Computed values

| Compound | Symmetry | Case | Method | Highest single-atom vibrational wavenumber with all other atoms frozen [1/cm] | Einstein wavenumber along the intermediate principal axis (all other atoms fixed) [1/cm] | Einstein wavenumber along the softest principal axis (all other atoms fixed) [1/cm] |
|---|---|---|---|---|---|---|
| α-quartz silicon(IV) oxide | - | defect pair of a C dopant on an O site and a N dopant on an O site, charge +1, C1 symmetry, atom: the defect's C, with 1 N and 2 Si as neighbours | r²SCAN | 1085 | 793 | 544 |
| monoclinic HfO2 | P21/c | Mg on Hf's site, charge -2, C1 symmetry, atom: the defect's Mg, with 7 O as neighbours | r²SCAN | 322 | 289 | 267 |
| 4H-carborundum | #186 | defect pair of an O dopant on a C site and a P dopant on a C site, 4H polytype, charge +1, C1 symmetry, atom: the defect's O, with 2 Si as neighbours | r²SCAN | 786 | 412 | 327 |
| β-Si3N4 | P63/m | C on Si's site next to P on Si's site, charge -1, C1 symmetry, atom: the defect's C, with 3 N and 1 Si as neighbours | r²SCAN | 839 | 726 | 683 |